Task: estimate the HSE06+D3(BJ) result for Pt3Se4Te2 [P3m1] (+0.8% uniaxial strain along [11-20]).
Answer: calculated band gap 0.00 eV

Q: What does optB88-vdW give for Hf2PtS4Se2 [P3m1] (remark: doubtful: it includes the strain energy of another functional's geometry)?
A: The energy of formation is -1.29 eV per atom.

Q: What does r²SCAN give for Al4NP3 [Amm2] (under 8 GPa pressure)?
A: The lattice constant a is 3.575 Å, the lattice constant b is 7.236 Å, the lattice constant c is 10.13 Å, the density is 2.723 g/cm³, the mean distance to the nearest neighbour is 2.101 Å and the shortest distance from Al to its first shell of neighbours is 1.932 Å.

Task: estimate the r²SCAN result for CuMgScSn [F-43m].
Answer: density 5.452 g/cm³, mean distance to the nearest neighbour 2.919 Å, lattice constant a 6.742 Å and mean distance from the Cu site to its 8 nearest neighbours 2.919 Å

Task: estimate the PBEsol result for LaO6PZr [P312].
Answer: bulk modulus 159 GPa

Task: estimate the MS0 result for Y2CuGa [Fm-3m].
Answer: energy of formation -0.47 eV per atom

Q: What does r²SCAN give for B1 silver(I) chloride (-1.6% axial strain in the [111] direction)?
A: The static permittivity is 10.9.
As measured, unstrained AgCl (cerargyrite, Fm-3m) has a static permittivity of 12.3.

Task: estimate the PBEsol result for Pb3Se5Zn2 [C2/m] (fixed Pb3Zn2S5 cell) (remark: doubtful: the gap is so narrow that the bands may be crossed or inverted).
Answer: calculated band gap 0.06 eV